- trigonal NiSb₄Te₇ (P3̄m1): PBEsol+DMFT max. long-lived d moment (PM state) 0.527 μ_B, instantaneous d-shell moment (maximum over sites) 1.025 μ_B, quasi-particle mass in units of the bare band mass 1.620
- monoclinic indium monoselenide (InSe) (C2/m), under uniaxial strain of +2% in the [100] direction: HSE06+D3 lattice parameter a 11.75 angstrom, b 4.075 angstrom, unit-cell edge length c 4.938 angstrom, ρ_calc 5.801 g cm⁻³, avg. NN distance r_NN 2.672 angstrom, shortest Se–X distance (X in the first shell) 2.672 angstrom; vs lab value: unstrained InSe (phase not stated): density 5.55 g/cm³